{"formula": "breaking of the Zr-O bond in a cluster model of ZrO2, Zr(OH)3-OZr(OH)3, on reaction with H3PO4 in the aqueous phase", "case": "6 additional explicit waters, etchant concentration 1 mol/L, via initial coordination of the entering group to the metal", "xc": "ωB97M-V/C-PCM//B3LYP-D4", "remark": "this method missed its lab check; the change with temperature is unreliable; the metal has fewer neighbors than in many solids, so may react far more easily than its film; the metal may hold too few waters; ωB97M-V's barriers on metals are below measured ones; forms with a further bridge, which can be much lower, were left out", "base-10 logarithm of the per-bond Eyring rate in s⁻¹ at 80 °C and an etchant concentration of 1 mol L⁻¹": 0.6, "base-10 logarithm of the per-bond Eyring rate in s⁻¹ at 160 °C and an etchant concentration of 1 mol L⁻¹": 3.0}